Within a collision-limit estimate on ωB97M-V//PBE0-D3(BJ), the gas-phase reaction TaMe5 → TaMe4 + Me (remark: not checked against measurements) is found to have a log10 of an upper bound on the high-pressure rate constant in s⁻¹ (200 °C) of -6.6, a log10 of an upper bound on the high-pressure rate constant in s⁻¹ (300 °C) of -2.2 and a log10 of an upper bound on the high-pressure rate constant in s⁻¹ (400 °C) of 0.9. Platinum at a substitutional site in diamond (C) (μ_tot(q = -1) = 3 μB, μ_tot(q = -2) = 2 μB) was studied in DD-r2SCAN (remark: such barriers missed their lab check, and real ones can be far lower), where its classical capture barrier from the configuration-coordinate curves (electron capture at charge -1) equals 0.01 eV and its Marcus capture barrier (electron capture at charge -1) equals 0.01 eV. Within r2SCAN+rVV10 on rescaled rev-vdW-DF2 geometries, a single H-for-Si substitution 2.3 Å deep in the Mo/Si-terminated (110) slab of tetragonal MoSi2 (H at the side of the vacancy, vacancy formation included) (remark: the same calculation in rev-vdW-DF2 missed its lab check on pure metals) is found to have a substitution energy (H taken from gaseous ½ H2, Si returned to solid Si) of 2.79 eV and a segregation energy (from the like site 4.5 Å deep, negative if this site is favored) of 0.42 eV. SnS-type monolayer SnS (at -2% biaxial strain, in a form that is relaxed from a start with the two planes slid opposite ways, and the metals close together between the chalcogens, on the polar form's lattice) was studied in DFT (PBEsol) (remark: not checked against measurements; the gap closes, so it's sensitive to the k-mesh; it has no polar well), where its energy relative to the polar form equals 472.43 meV per 4-atom cell.